Computed values

| crystal | symmetry | functional | highest Gamma-point phonon wavenumber of the calculated cell [cm^-1] |
|---|---|---|---|
| BiSn₂SbSe₄S | Cm, no. 8 | PET-OMAD-S+D3(BJ) (machine-learned potential) | 202.2 |